RPBE gives FeCo4Al3 (No. 123) (remark: on (110)) a double layer's capacitance in RPBE of 17.4 μF/cm² and a potential of zero charge in RPBE of -0.10 V.

r2SCAN+rVV10 predicts that Cs2PtSb2 (No. 63) has a density of 6.10 g/cm³, an energy above competing phases of -21 meV/atom and a cohesive energy of 3.26 eV/atom.